Calculated properties

Calculations on Ti on Ga's site at the threading edge (a-type) dislocation in GaN (P63mc) (Burgers vector 1/3⟨11-20⟩, line along [0001], glide plane (1-100), core structure: 8 ring, one defect per 10.4 Å of line) with dielectric-dependent r2SCAN hybrid on r2SCAN geometries (remark: the same calculation in r2SCAN missed its lab check in Si; the clean core has a lower form, which was corrected for; the core shifts or is rebuilt, so it depends on the defects' spacing) yield a segregation energy to the dislocation for charge state +1, sign chosen so that positive means attraction of 0.82 eV.
With r²SCAN, we obtain for palladium replacing silicon at the Shockley partial of 90° character in Si (Fd-3m, #227) (Burgers vector 1/6⟨112⟩, line along ⟨110⟩, glide plane (111), core structure: glide set, with the double-period reconstruction, one defect per 15.4 Å of line) (remark: this method missed its lab check) a segregation energy to the dislocation for charge state 0, sign chosen so that positive means attraction of 1.19 eV and a segregation energy to the dislocation for charge state -1, sign chosen so that positive means attraction of 1.26 eV.
With r2SCAN on PBEsol geometries, we obtain for N interstitial at the 1/2⟨111⟩ screw dislocation in Nb (Im-3m, #229) (b = 1/2⟨111⟩, line direction ⟨111⟩, defect spacing of 8.5 Å along the line) (remark: this method missed its lab check in other metals) a defect–dislocation interaction energy, with attraction counted as positive of 0.12 eV.
Calculations on P on Ga's site at the As core of the 30° Shockley partial in GaAs (F-43m) (Burgers vector 1/6⟨112⟩, line along ⟨110⟩, glide plane (111), core structure: glide set, with its core atoms paired along the line, one defect per 16.0 Å of line) with r²SCAN (remark: this method missed its lab check in Si) yield a binding energy to the dislocation (positive = attractive) at a Fermi level 0.1 eV above the VBM of 0.12 eV and a binding energy to the dislocation (positive = attractive) at a Fermi level 0.65 eV above the VBM of 1.13 eV.
With r²SCAN, we obtain for O on Sb's site at the Al core of the 90° Shockley partial in AlSb (F-43m) (Burgers vector 1/6⟨112⟩, line along ⟨110⟩, glide plane (111), core structure: glide set, with the double-period reconstruction, one defect per 17.5 Å of line) (remark: this method missed its lab check in Si; the core shifts or is rebuilt, so it depends on the defects' spacing; includes the potential of a charged line, which depends on the cell) a binding energy to the dislocation (positive = attractive) at a Fermi level 0.31 eV above the VBM of 1.36 eV and a binding energy to the dislocation (positive = attractive) at a Fermi level 0.85 eV above the VBM of 0.96 eV.
Calculations on the C vacancy at the C core of the 90° Shockley partial in SiC (F-43m) (Burgers vector 1/6⟨112⟩, line along ⟨110⟩, glide plane (111), core structure: glide set, with the double-period reconstruction, one defect per 12.3 Å of line) with r²SCAN (remark: this method missed its lab check in Si) yield a dislocation binding energy with the Fermi level at the middle of the band gap, positive if attractive, defect charge +2 in the bulk and 0 at the dislocation core of 2.57 eV, a segregation energy to the dislocation for charge state +2, sign chosen so that positive means attraction of 1.24 eV, a segregation energy to the dislocation for charge state +1, sign chosen so that positive means attraction of 2.58 eV and a segregation energy to the dislocation for charge state 0, sign chosen so that positive means attraction of 3.68 eV.
With dielectric-dependent r2SCAN hybrid on r2SCAN geometries, we obtain for In_Ga substitutional defect at a 90° Shockley partial with P core in GaP (F-43m, #216) (Burgers vector 1/6⟨112⟩, line along ⟨110⟩, glide plane (111), core structure: glide set, with the double-period reconstruction, one defect per 15.4 Å of line) (remark: the same calculation in r2SCAN missed its lab check in Si; the core shifts or is rebuilt, so it depends on the defects' spacing; includes the potential of a charged line, which depends on the cell) a dislocation binding energy with the Fermi level at the middle of the band gap, positive if attractive, defect charge 0 in the bulk and -2 at the dislocation core of 0.64 eV.
Calculations on substitutional Bi on the Ag site at the 1/2⟨110⟩ edge dislocation in Ag (Fm-3m, #225) (slip vector 1/2⟨110⟩ on (111), line sense along ⟨112⟩, one defect per 9.9 Å of dislocation length) with RPBE on PBEsol geometries (remark: the same calculation in r2SCAN missed its lab check) yield a defect–dislocation interaction energy, with attraction counted as positive of 0.30 eV.
Calculations on S on Sb's site at the Ga core of the 90° Shockley partial in GaSb (F-43m) (Burgers vector 1/6⟨112⟩, line along ⟨110⟩, glide plane (111), core structure: glide set, with the double-period reconstruction, one defect per 17.3 Å of line) with HSE06 on r2SCAN geometries (remark: the same calculation in r2SCAN missed its lab check in Si; includes the potential of a charged line, which depends on the cell; an electronic state is unsure) yield a binding energy to the dislocation (positive = attractive) at a Fermi level 0.1 eV above the VBM of 0.69 eV and a binding energy to the dislocation (positive = attractive) at a Fermi level 0.68 eV above the VBM of 0.69 eV.
With HSE06 on r2SCAN geometries, we obtain for substitutional Be on the Al site at the Al-core 90° Shockley partial in AlAs (F-43m, #216) (Burgers vector 1/6⟨112⟩, line along ⟨110⟩, glide plane (111), core structure: glide set, with the double-period reconstruction, one defect per 16.1 Å of line) (remark: the same calculation in r2SCAN missed its lab check in Si; includes the potential of a charged line, which depends on the cell) a binding energy to the dislocation (positive = attractive) at a Fermi level 0.94 eV above the VBM of 1.03 eV and a binding energy to the dislocation (positive = attractive) at a Fermi level 1.68 eV above the VBM of -0.26 eV.
With r²SCAN, we obtain for Na substituting for Al at a c-type threading screw dislocation (TSD) in AlN (P6₃mc, #186) (pure screw, b = [0001] along its own line, minimum-energy core found, single defect in a cell 10.0 Å long along the line) (remark: this method missed its lab check in Si) a segregation energy to the dislocation for charge state -2, sign chosen so that positive means attraction of 3.64 eV, a segregation energy to the dislocation for charge state +1, sign chosen so that positive means attraction of 5.83 eV, a segregation energy to the dislocation for charge state 0, sign chosen so that positive means attraction of 4.94 eV and a segregation energy to the dislocation for charge state -1, sign chosen so that positive means attraction of 4.45 eV.
Calculations on ruthenium on the titanium site at the prism-plane a-type edge dislocation in Ti (P6₃/mmc, #194) (slip vector 1/3⟨11-20⟩, slip plane (1-100), dislocation line parallel to [0001], linear defect density 1 per 9.2 Å) with PBEsol (remark: the same calculation in r2SCAN missed its lab check in other metals) yield a defect–dislocation interaction energy, with attraction counted as positive of 0.98 eV.
Calculations on Ni substituting for Ta at a ⟨100⟩ edge dislocation in Ta (Im-3m, #229) (dislocation with b = ⟨100⟩ lying along ⟨011⟩ in the (011) slip plane, defect–image distance 9.3 Å along the line) with PBEsol (remark: the same calculation in r2SCAN missed its lab check) yield a defect–dislocation interaction energy, with attraction counted as positive of 1.76 eV.
With HSE06 on r2SCAN geometries, we obtain for Co substituting for C at the Lomer dislocation in C (Fd-3m, #227) (Burgers vector 1/2⟨110⟩, line along ⟨110⟩, glide plane (001), core structure: 5/7 ring, one defect per 10.1 Å of line) (remark: the same calculation in r2SCAN missed its lab check in Si; the crystal between the cell's cores is strongly sheared) a binding energy to the dislocation (positive = attractive) at a Fermi level 0.03 eV above the VBM of 3.41 eV and a binding energy to the dislocation (positive = attractive) at a Fermi level 4.49 eV above the VBM of 6.36 eV.
Calculations on substitutional Fe on the In site at the In-core 30° Shockley partial in InP (F-43m, #216) (Burgers vector 1/6⟨112⟩, line along ⟨110⟩, glide plane (111), core structure: glide set, with its core atoms paired along the line, one defect per 16.7 Å of line) with r²SCAN (remark: this method missed its lab check in Si; includes the potential of a charged line, which depends on the cell) yield an E_b to the dislocation, attraction positive, E_F − E_VBM = 65% of E_g, q = +1 at the core and -1 in the bulk of 0.58 eV and a segregation energy to the dislocation for charge state -1, sign chosen so that positive means attraction of -0.03 eV.
With dielectric-dependent r2SCAN hybrid on r2SCAN geometries, we obtain for substitutional Au on the B site at the B-core 30° Shockley partial in BAs (F-43m, #216) (Burgers vector 1/6⟨112⟩, line along ⟨110⟩, glide plane (111), core structure: glide set, with its core atoms paired along the line, one defect per 13.5 Å of line) (remark: the same calculation in r2SCAN missed its lab check in Si) a dislocation binding energy with the Fermi level at the middle of the band gap, positive if attractive, defect charge -1 in the bulk and 0 at the dislocation core of 1.82 eV.
With r2SCAN on PBEsol geometries, we obtain for Ar_Al at the 60° 1/2⟨110⟩ dislocation in Al (Fm-3m, #225) (slip vector 1/2⟨110⟩ on (111), line sense along ⟨110⟩, one defect per 8.5 Å of dislocation length) (remark: this method missed its lab check) a defect–dislocation interaction energy, with attraction counted as positive of 1.46 eV.
Calculations on substitutional As on the Se site at the Se-core 30° Shockley partial in ZnSe (F-43m, #216) (1/6⟨112⟩ Burgers vector, ⟨110⟩ line direction, (111) glide plane, lowest-energy core among those tried, defects 16.0 Å apart along the line) with r²SCAN (remark: this method missed its lab check in Si; includes the potential of a charged line, which depends on the cell) yield a dislocation binding energy with the Fermi level at the middle of the band gap, positive if attractive, defect charge -1 in the bulk and +1 at the dislocation core of 0.80 eV, a segregation energy to the dislocation for charge state +1, sign chosen so that positive means attraction of 2.43 eV and a segregation energy to the dislocation for charge state -1, sign chosen so that positive means attraction of -0.22 eV.
With dielectric-dependent r2SCAN hybrid on r2SCAN geometries, we obtain for interstitial O at the full screw dislocation core in Ge (Fd-3m, #227) (Burgers vector 1/2⟨110⟩, line along ⟨110⟩, core structure: glide set, reconstructed with a double period, one defect per 16.1 Å of line) (remark: the same calculation in r2SCAN missed its lab check in Si; an electronic state is unsure) a segregation energy to the dislocation for charge state 0, sign chosen so that positive means attraction of 1.31 eV.